DFT results

We ran PET-OMat-S (machine-learned potential) on Al1 In1 S4 Sr1 in P4/nbm, no. 125 and found that its volume per atom is 26.1 Å3/atom.
When the (100) surface of YAuCuSi2 in I-4m2 (10.1 Å film) is calculated with DFT (PBEsol), the γ$_{surf}$ is 1.58 J m-2.
We ran r2SCAN meta-GGA on Ba3 In1 O1 in Pm-3m, no. 221 and found that its lattice constant a is 5.504 Å.
When neutral interstitial aluminum (Al$_{i}$) in Al4 Ba1 O8 Sr1 in P-31m, no. 162 (42-atom supercell) is calculated with r2SCAN meta-GGA, the maximum host-atom displacement is 0.341 Å.